formula	symmetry	case	method	result
KTaN2	I-42d	-	r²SCAN	electron effective mass 0.87 m_e
ErWC2	Pnma	-	r²SCAN	electrons per atom (filled shells, Er 5d) 2.1; electrons per atom (filled shells, W 5d) 4.6; electrons per atom (filled shells, C 2p) 3.2; band centre from the Fermi level (filled shells, C 2p) -3.71 eV
EuCo2(AsO4)2	R-3	-	r²SCAN+U	elastic constant (C15) 5.0 GPa
In7Ga2Bi2	C2/m	-	r²SCAN	states at Fermi level with spin-orbit coupling 0.43 per eV per atom
MgIrZnSi	P-3m1	-	r²SCAN	absorption of a small sphere in water (400 to 700 nm) 13 μm²/μm³; absorption of a small sphere in water (700 to 1350 nm) 5.8 μm²/μm³
Ca2PtGe	Amm2	-	r²SCAN	mean interband ε2 from 800 to 2500 nm 11
Cs3KCr2O8	P-3m1	-	r²SCAN	nearest neighbours (Cr–O) 1.62 Å; nearest neighbours (K–O) 2.69 Å; nearest neighbours (Cs–O) 2.95 Å
Ag2GaSe2S	Cc	-	r²SCAN	states at the Fermi level per eV per atom of its element (Ag 4d) 0.45; states at the Fermi level per eV per atom of its element (Ga 4s) 0.007; states at the Fermi level per eV per atom of its element (Ga 4p) 0.040; states at the Fermi level per eV per atom of its element (Se 4p) 0.87; states at the Fermi level per eV per atom of its element (S 3p) 0.84
Sr2HfZrAs4	P2/m	-	r²SCAN	states at Fermi level with spin-orbit coupling 0.11 per eV per atom
Y12Co6Zn	Im-3	-	r²SCAN	volume 24.0 Å³/atom
Ni2Fe3Nb(PO4)6	R3	-	r²SCAN+U	magnetisation 0.027 T
HfZr2Ru5B2	P4/mbm	-	r²SCAN	mean Bader charge (Hf) 1.49 e; mean Bader charge (Zr) 1.70 e; mean Bader charge (Ru) -0.84 e; mean Bader charge (B) -0.33 e
NaSb2F7·H2O	P21/c	-	r²SCAN	electrons per atom (filled shells, Sb 5s) 1.6; band centre from the valence band top (filled shells, Sb 5s) -5.08 eV; electrons per atom (filled shells, Sb 5p) 1.2; band centre from the valence band top (filled shells, Sb 5p) -3.62 eV; electrons per atom (filled shells, O 2p) 5.0; band centre from the valence band top (filled shells, O 2p) -3.91 eV
monoclinic Na4P4O12·4H2O	P2_1/c	-	r²SCAN	hole mass (along c) 22 m_e; hole mass (along b) 23 m_e
La2SnSe5	Pbam	-	r²SCAN+rVV10	resistivity times mean free path along worst axis 613 ×10⁻¹⁶ Ω m²
Sc2ZnN	Cmcm	-	r²SCAN	resistivity times mean free path along worst axis 89.5 ×10⁻¹⁶ Ω m²
Ti3Pt	Pm-3n	-	r²SCAN	unscreened plasma energy of free electrons 3.13 eV; least unscreened plasma energy over polarisations 3.08 eV; lowest plasmon 13.50 eV; plasmonic quality −ε1/ε2 at 633 nm 0.41; sunlight absorbed by an opaque piece 37 %; daylight through a 10 nm film 21 %
YZnGa2Al	I-4m2	-	r²SCAN	mean interband ε2 from 800 to 2500 nm 38
YRu2IrB	P4/mmm	193Ir Mössbauer spectrum	r²SCAN	isomer shift against Ir metal (Ir) 0.41 mm/s
CoTe2O5	Pbcn	-	r²SCAN+U	mean Bader charge (Co) 1.47 e; mean Bader charge (Te) 2.39 e; mean Bader charge (O) -1.25 e
Sr3MnTiO7	I4mm	-	r²SCAN+U	electron effective mass 0.43 m_e
HgSiF6	R-3	-	r²SCAN + spin-orbit coupling	r2SCAN gap with the coupling 3.67 eV
CrPd4PtP	P4/mmm	-	r²SCAN	resistivity times mean free path along worst axis 18.9 ×10⁻¹⁶ Ω m²; spin polarisation of current 18 %
NiCoP2S6	C2	-	r²SCAN+rVV10	quadrupole coupling size (Co) 114 MHz; highest NQR line (Co) 24.4 MHz; field gradient Vzz (P) -1.31 ×10²¹ V/m²; field gradient's asymmetry (P) 0.13